Computed values

compound  case  functional  shortest bond from adsorbate S to surface Ir [Å]  largest change in C-H bond length on adsorption [Å]  largest change in S-C bond length on adsorption [Å]  largest change in S-H bond length on adsorption [Å]
BuSH adsorbed on bare Ir(111)  coverage 0.98 per nm², intact  r2SCAN+rVV10  2.31  0.018  0.018  0.011